At the transition-state theory on r²SCAN+rVV10 with PBEsol's prefactor level, a single Sb adatom at a close-packed step on the Nb(110) surface (remark: this method missed its lab check on barriers; the program warned about an electronic state; the slab's magnetism may be an artefact) shows an interlayer mass-transport rate per path, hopping mechanism, downward, at 25 °C of 8.4e-07 s⁻¹, an interlayer mass-transport rate per path, hopping mechanism, downward, at 100 °C of 0.0041 s⁻¹, an interlayer mass-transport rate per path, hopping mechanism, downward, at 250 °C of 67 s⁻¹ and an interlayer mass-transport rate per path, hopping mechanism, downward, at 400 °C of 14000 s⁻¹.
At the transition-state theory on PBEsol with r²SCAN+rVV10's prefactor level, a single Pd adatom at a close-packed step of Ag(100) (remark: the same calculation in r2SCAN+rVV10 missed its lab check on barriers) shows an interlayer mass-transport rate per path, hopping mechanism, downward, at 25 °C of 2.2e-08 s⁻¹, an interlayer mass-transport rate per path, hopping mechanism, downward, at 100 °C of 0.00025 s⁻¹, an interlayer mass-transport rate per path, hopping mechanism, downward, at 250 °C of 10 s⁻¹ and an interlayer mass-transport rate per path, hopping mechanism, downward, at 400 °C of 3700 s⁻¹.
At the transition-state theory on RPBE with PBEsol's prefactor level, a single Rh adatom at a close-packed step on the V(110) surface (remark: the same calculation in r2SCAN+rVV10 missed its lab check on barriers; the adatom is metastable, as it's lower once it enters or rearranges the surface) shows an interlayer mass-transport rate per path, hopping mechanism, downward, at 25 °C of 1.4e-11 s⁻¹, an interlayer mass-transport rate per path, hopping mechanism, downward, at 100 °C of 6.3e-07 s⁻¹, an interlayer mass-transport rate per path, hopping mechanism, downward, at 250 °C of 0.12 s⁻¹ and an interlayer mass-transport rate per path, hopping mechanism, downward, at 400 °C of 110 s⁻¹.